Simulation summary

With r2SCAN-D4//ωB97X-D3(BJ), we obtain for the gas-phase dissociative ionization GaCl2(hfac) + e⁻ → GaCl2 + hfac⁺ (rearranged) + 2 e⁻ (hfac: hexafluoroacetylacetonato) (remark: not checked against measurements) a thermodynamic energy threshold E_thr at 0 K of 14.39 eV.